With HSE06+D3(BJ), we obtain for C20H18 (#5) (pressurized to 3 GPa) a theoretical smallest direct gap of 3.986 eV.
With M06-2X, we obtain for C4H3FeO4P (#9) a theoretical smallest direct gap of 7.513 eV.
With WC, we obtain for ScInO3 (#194) a theoretical smallest direct gap of 2.329 eV.
With PBE0, we obtain for C16H10ZnN4O2 (#2) (pressurized to 2 GPa) a theoretical smallest direct gap of 4.047 eV.
With PBEsol+D3(BJ), we obtain for CSe2 (#64) (pressurized to 1 GPa) a theoretical smallest direct gap of 2.206 eV.
Calculations on C10Br8 (#14) with HSE06+D3(BJ) yield a theoretical smallest direct gap of 2.746 eV and a hole effective mass (harmonic mean over directions) of 1.815 m_0.
Calculations on CsY5S8 (#12) ((001) biaxial strain, ε = -1.2%) with DFT-LDA yield a theoretical smallest direct gap of 2.092 eV.
Calculations on TiSn3SSe7 (#156) (pressurized to 4 GPa) with SCAN+rVV10 (remark: doubtful: the gap is so narrow that the bands may be crossed or inverted) yield a theoretical smallest direct gap of 0.473 eV.
Calculations on LuSF (#166) with TASK yield a theoretical smallest direct gap of 4.529 eV.
With HSE06 hybrid DFT, we obtain for Pb4SnSe5 (R-3m) (at 4.5 GPa) a theoretical smallest direct gap of 0.177 eV.
With DFT-LDA, we obtain for SrCaY4O8 (#38) a theoretical smallest direct gap of 3.083 eV.
With PBEsol+D3(BJ), we obtain for C4H3N3 (#7) a theoretical smallest direct gap of 4.448 eV.
With r2SCAN+SOC, we obtain for Fr2PdF6 (#225) a theoretical smallest direct gap of 2.826 eV.
With r2SCANh, we obtain for InAl3BAs5 (#8) a theoretical smallest direct gap of 1.600 eV.
Calculations on SnHgZn2Te2Se2 (#1) with HSE06 hybrid DFT yield a theoretical smallest direct gap of 1.894 eV and a hole effective mass (harmonic mean over directions) of 0.556 m_0.
With r2SCAN meta-GGA, we obtain for Pb2ScO3F (#129) a theoretical smallest direct gap of 2.555 eV.